Computed values

Within LDA, Mg2GeZnO4 in P4/mmm is found to have a V/N of 10.3 Å^3/atom.